* 3C-silicon carbide (space group F-43m), P(Si)-H(i) pair, 3C polytype, charge +1, spin 1/2, about C3v symmetry, nucleus: C with 1 P at 1.77 Å and 3 Si at 1.92 Å, 1.77 Å from the atom with the most spin, mean of 3 alike: r2SCAN on HSE06 geometries (remark: this charge is never the stable one; in a test radical the isotropic part was over 25% off the all-electron value) isotropic ¹³C hyperfine coupling a 16.8 MHz, axial ¹³C hyperfine coupling b (A∥ = a + 2b) 4.50 MHz
* diamond (carbon), N(C)-V(C) pair, charge 0, spin 1/2, about Cs symmetry, nucleus: C with 4 C at 1.53 to 1.55 Å, 4.41 Å from the atom with the most spin: PBEsol on HSE06 geometries (remark: may be spin-contaminated) isotropic ¹³C hyperfine coupling a -13.4 MHz, axial ¹³C hyperfine coupling b (A∥ = a + 2b) -2.33 MHz, net spin on the atom (in its Voronoi cell) -0.019 electrons